β-ZrF4(100) with one extra ZrF4 unit, reaction Zr(hfac)3* + F* → ZrF(hfac)3(g) at the added Zr atom (originally bonded to 6 F), 1.54 nm² cell | HSE06-D3(BJ)//r2SCAN+rVV10 (remark: not checked against measurements; crowded by its periodic images) | desorption energy of the volatile etch product 2.08 eV
β-ZrF4(-111), reaction Zr(C2H5)2* + 2 F* → Zr vacancy + ZrF2(C2H5)2(g) at a top Zr atom (originally bonded to 6 F), 1.80 nm² cell | RPBE//r2SCAN+rVV10 (remark: not checked against measurements) | desorption energy of the volatile etch product -0.07 eV
F-terminated m-HfO2(-111) (18.3 F nm⁻²), reaction Hf(HCOO)4* → Hf vacancy + Hf(HCOO)4(g) at a top Hf atom (originally bonded to already come out onto the surface, 6.3 Å from its site, and has 6 F), in a rebuilt form of the surface, 1.31 nm² cell | r2SCAN+rVV10 (remark: not checked against measurements; the surface has many rebuilt forms, and lower ones may exist; the surface is metastable, as it has a lower form) | desorption energy of the volatile etch product 4.51 eV
m-HfO2(-111) chlorinated to 9.2 Cl per nm², reaction Hf(dmae)2* + 2 Cl* → Hf vacancy + HfCl2(dmae)2(g) (dmae = 2-dimethylaminoethoxide) at a top Hf atom (originally bonded to 4 O and 3 Cl), 1.31 nm² cell | ωB97M-V//r2SCAN+rVV10 (remark: not checked against measurements; includes the strain of a crowded layer; may include a rearrangement of the surface) | desorption energy of the volatile etch product 2.35 eV
fluorinated w-ZnO(10-10) (11.9 F/nm²), reaction Zn(NMe3)* + 2 F* → Zn vacancy + ZnF2(NMe3)(g) at a top Zn atom (originally bonded to 4 F and 1 O), 1.34 nm² cell | rev-vdW-DF2//r2SCAN+rVV10 (remark: not checked against measurements; a state may be metastable; the surface is metastable, as it has a lower form) | desorption energy of the volatile etch product 2.34 eV
LaF3(0001), reaction La(NMe2)3* → La vacancy + La(NMe2)3(g) at a top La atom (originally bonded to 9 F), 1.33 nm² cell | rev-vdW-DF2//r2SCAN+rVV10 (remark: not checked against measurements; a state may be metastable) | desorption energy of the volatile etch product 4.17 eV
amorphous Al2O3 with 7.2 F/nm², reaction Al(NH3)* + 3 F* → Al vacancy + AlF3(NH3)(g) at a top Al atom (originally bonded to 2 O and 2 F), 1.11 nm² cell | ωB97M-V//r2SCAN+rVV10 (remark: not checked against measurements; a state may be metastable; one patch of a glass that a learned potential made; the surface is metastable, as it has a lower form) | desorption energy of the volatile etch product 2.57 eV
surface-fluorinated bixbyite In2O3(111) (F coverage: 3.4 atoms/nm²), reaction InBr2* + F* → In vacancy + InFBr2(g) at a top In atom (originally bonded to 3 O and 3 F), 1.78 nm² cell | r2SCAN+rVV10 (remark: not checked against measurements; a state may be metastable) | desorption energy of the volatile etch product 5.94 eV
HfF4(100), reaction Hf(NMe2)* + 3 F* → Hf vacancy + HfF3(NMe2)(g) at a top Hf atom (originally bonded to 6 F), 1.52 nm² cell | RPBE//r2SCAN+rVV10 (remark: not checked against measurements) | desorption energy of the volatile etch product 0.80 eV
InF3(01-12), reaction In(Me2amd)* + 2 F* → In vacancy + InF2(Me2amd)(g) (Me2amd = N,N'-dimethylacetamidinate) at a top In atom (originally bonded to 6 F), 1.17 nm² cell | HSE06-D3(BJ)//r2SCAN+rVV10 (remark: not checked against measurements) | desorption energy of the volatile etch product 4.85 eV
NiCl2(10-14), reaction Ni(Me2amd)* + Cl* → Ni vacancy + NiCl(Me2amd)(g) (Me2amd = N,N'-dimethylacetamidinate) at a top Ni atom (originally bonded to 5 Cl), 1.44 nm² cell | rev-vdW-DF2//r2SCAN+rVV10 (remark: not checked against measurements; its electronic state is in doubt) | desorption energy of the volatile etch product 2.85 eV
amorphous AlF3, reaction Al(hfac)3* → Al vacancy + Al(hfac)3(g) at a top Al atom (originally bonded to 5 F), 1.39 nm² cell | r2SCAN+rVV10 (remark: not checked against measurements; a state may be metastable; crowded by its periodic images; one site of one small amorphous model) | desorption energy of the volatile etch product 2.88 eV
fluorinated β-Ga2O3(010), with 11.6 F per nm², reaction Ga(DME)* + 3 F* → Ga vacancy + GaF3(DME)(g) (DME = 1,2-dimethoxyethane) at a top Ga atom (originally bonded to 3 F and 2 O), 1.37 nm² cell | HSE06-D3(BJ)//r2SCAN+rVV10 (remark: not checked against measurements; the surface is metastable, as it has a lower form) | desorption energy of the volatile etch product 4.87 eV